LAK on r2SCAN geometries gives crystalline germanium (Fd-3m) with 2.0×10²⁰ cm⁻³ of phosphorus impurities occupying 0.463% of the lattice sites (periodic array of neutral dopants, at the undoped r2SCAN lattice, no spin-orbit coupling, conduction band edge taken at L) (remark: not checked against measurements; the sampled k-points may miss some valleys) an EF relative to the CB edge of 0.183 eV.
rev-vdW-DF2 predicts that Ti(CH3)2Cp2 adsorbed on Si-terminated C49-TiSi2(021) (axes a < c < b) (remark: this method missed its lab check) has an E_ads (negative if bound) of -1.26 eV and a reaction energy of formation from solid titanium, gaseous CH4 and gaseous H2 of 10.20 eV.
r2SCAN on HSE06 geometries predicts that a C interstitial in monoclinic hafnium dioxide (charge +1, spin 1/2, about C1 symmetry, nucleus: O with 1 C at 1.42 Å and 3 Hf at 2.17 to 2.38 Å, 1.42 Å from the atom with the most spin) has a ¹⁷O NQCC of -6.99 MHz and a Voronoi spin population of the atom of 0.090 electrons.
BEEF-vdW on rescaled rev-vdW-DF2 geometries gives Al in place of one Cu atom in the top plane of the Cu(110) surface (remark: the same calculation in rev-vdW-DF2 missed its lab check on pure metals) a substitution energy of Al for Cu relative to bulk Al and bulk Cu of -0.51 eV and an energy of segregation from the corresponding site 3.7 Å deep to this site (negative if favorable) of 0.13 eV.
r2SCAN+rVV10 gives Hf(OEt)4 adsorbed on Si(100)-(2×1), with one H on each dimer atom (coverage 0.42 per nm², intact) a deformation energy of the surface of 0.02 eV, an adsorbate strain energy (distortion/interaction analysis) of 0.05 eV, an interaction term of the adsorption energy, with adsorbate and surface in their deformed geometries of -0.72 eV and a change in nonlocal dispersion energy on adsorption of -0.53 eV.
DD-RSH-CAM gives a La atom occupying a Si lattice site in zincblende Ge0.5Si0.5 (remark: not converged with the cell's size; less sure for a partly filled d or f shell; a charge may not be stable; this method missed its lab check) a (0/+) thermodynamic transition level above the valence band edge of 0.41 eV, a (0/+) thermodynamic transition level below the conduction band edge of 0.59 eV, a (-/0) thermodynamic transition level above the valence band edge of 0.51 eV and a (-/0) thermodynamic transition level below the conduction band edge of 0.50 eV.
harmonic transition-state theory on optB88-vdW//rev-vdW-DF2 predicts that Ta(NH2)I* dissociation into TaI* + NH2* on the nitrogen-terminated (10-11) surface of ε-TaN (remark: the same calculation in rev-vdW-DF2 missed its lab check on barriers) has a base-10 logarithm of the forward reaction rate constant in s⁻¹ at 200 °C of 5.8, a base-10 logarithm of the forward reaction rate constant in s⁻¹ at 300 °C of 7.1, a base-10 logarithm of the forward reaction rate constant in s⁻¹ at 400 °C of 7.9 and a log₁₀(k_−1/s⁻¹), reverse step, per site with θ = 1 for each reacting adsorbate, T = 300 °C of 6.4.
scalar-relativistic MP2 predicts that a two-atom system of uncharged Rb and Nb in free space (lowest electronic state found, relative to the separate atoms) (remark: not checked against measurements) has a V(r = 0.9 Å) of 306.8 eV, a V(r = 1 Å) of 200.6 eV, a V(r = 1.1 Å) of 132.6 eV, a V(r = 1.2 Å) of 88.32 eV, a V(r = 1.3 Å) of 59.39 eV and a V(r = 1.4 Å) of 39.75 eV.
r2SCAN+rVV10 gives the reaction RuO4 → RuO3* + O* at a full inhibitor layer of trimethoxy(phenyl)silane (bound by SiPh(OMe)3 → SiC8H11O2* + CH3O*; 1.1 per nm²), less one molecule per cell, on clean (100) surface of TiN (1.78 nm² cell) (remark: an unconfirmed saddle; other bonds change too) a r‡(Ru–O) for the reacting atoms of 2.99 Å and a r‡(O–Ti) for the reacting atoms of 1.88 Å.
r²SCAN gives the Σ9 (110) twist grain boundary in fcc Al (remark: this method missed its lab check) a grain boundary energy of 0.738 J m⁻² and an excess volume normalized by grain boundary area of 0.43 Å.
B2GP-PLYP-D3(BJ)//ωB97X-D3(BJ) gives the gas-phase dissociative ionization e⁻ + Zn(Me-amd)2 → Zn(Me-amd)⁺ + Me-amd + 2 e⁻ (Me-amd: N,N'-dimethylacetamidinato) (remark: not checked against measurements) a thermodynamic energy threshold E_thr at 0 K of 10.33 eV.
RPBE//r2SCAN+rVV10 predicts that the etch step (*O)3Si(CH3) + HF(g) + NH3(g) → (*O)3SiF + CH4(g) + NH3(g) (HF replacing CH3, with NH3 as the proton's relay) on a-SiO2 with Si-CH3 species at an areal density of 4.1 nm⁻² (at the Si that starts bonded to O at 1.61, O at 1.64, O at 1.66 and C at 1.84 Å, whose 1.84 Å bond breaks, 1.45 nm² cell) (remark: not checked against measurements; may include the release of crowding strain; one patch of a glass that a learned potential made; one site of one small amorphous model) has an energy of the separated products relative to the separated reactants of -1.69 eV, a ΔE (separated reactants → adsorbed products) of -1.62 eV and a total desorption energy of the two gaseous products of -0.06 eV.
detailed balance with unit sticking on optB88-vdW//rev-vdW-DF2 gives the C2H2 adsorbate on Ru(0001) (remark: the same calculation in rev-vdW-DF2 missed its lab check on binding energies) a desorption rate constant at 200 °C, log10(k/s⁻¹) of -14.8, a desorption rate constant at 300 °C, log10(k/s⁻¹) of -9.3 and a desorption rate constant at 400 °C, log10(k/s⁻¹) of -5.5.
PBEsol on HSE06 geometries gives a F atom occupying an O lattice site complexed with a vacant O site in monoclinic zirconium oxide (space group P2_1/c, no. 14) (charge 0, spin 1/2, on the O site with 4 Zr at a mean 2.21 Å and the O site with 3 Zr at a mean 2.09 Å, about C1 symmetry, nucleus: Zr with 6 O at 2.04 to 2.31 Å, 3.33 Å from the atom with the most spin) (remark: hardly checked against measurements for such a metal; the orbital term is left out, and may be large; the isotropic part lacks core polarization) a ⁹¹Zr dipolar hyperfine term T (A∥ = a_iso + 2T) of 2.88 MHz.
DFT-LDA gives cubic NaCl-structured AlN with anion-site O (12.5% of anion sites) compensated by cation-site vacancies (4.17% of cation sites) (stress-free, Al46N42O6 cell) (remark: the same calculation in r2SCAN+rVV10 missed its lab check) a ΔE relative to wurtzite of 158.3 meV per formula unit.
transition-state theory on ωB97M-V//r2SCAN+rVV10 gives butanethiol adsorbed on amorphous Si3N4 with 4.3 × 10¹⁴ F/cm² and 4.3 × 10¹⁴ NH/cm² (1.16 nm² cell, gas at 10 Pa) (remark: not checked against measurements; one patch of a glass that a learned potential made; the slab has a lower form) a base-10 logarithm of the equilibrium fractional coverage of the intact adsorbate at 250 °C, without reactions of -6.0.